Computed values

Compound & Case & Functional & Remark & Result \\
\hline
P replacing Si at the CoSi$_{2}$(111)/w-AlN(000$\bar{1}$) coincidence interface (Si-terminated CoSi$_{2}$, N-terminated AlN) & solute coverage 1 atom per 1.10 nm², 9:13 coincidence cell, 13.9° rotation, AlN strained 0.7% and 0.7% & RPBE & not checked against measurements; an idealized interface, with no sites tried inside the AlN & segregation energy from a substitutional site in bulk CoSi2 (negative if bound) (most stable site) -0.15 eV \\
Cu_Si at the coincidence-site-lattice interface between Si-terminated CoSi$_{2}$(111) and bcc Ta(110) & A = 1.22 nm² per solute, coincidence lattice of 5:8 surface meshes, azimuthal rotation 24.7°, Ta strained by 0.5% and -1.5% & DFT (PBEsol) & not checked against measurements; an idealized interface, with no sites tried inside the Ta & segregation energy from a substitutional site in bulk CoSi2 (negative if bound) (most stable site) -0.78 eV \\
Cl substituting for Si at the coincidence interface of Si-terminated CoSi2(111) with Ta-terminated WC-type TaN(0001) & substituting on the most open Si site, one solute atom per 0.86 nm², matched at 7:12 surface cells, rotated by 10.9°, TaN strained by -2.2% and -2.2% & r2SCAN meta-GGA & not checked against measurements; an idealized interface, with no sites tried inside the TaN & segregation energy from a substitutional site in bulk CoSi2 (negative if bound) -0.58 eV \\
Cl substituting for Si at the Σ5 (310)[001] symmetric tilt grain boundary in fluorite CoSi2 & substituting on the most compressed Si site, one solute atom per 0.89 nm² & r2SCAN meta-GGA & not checked against measurements; the solute relaxes over 1 Å off that site & segregation energy from a substitutional site in bulk CoSi2 (negative if bound) -0.07 eV \\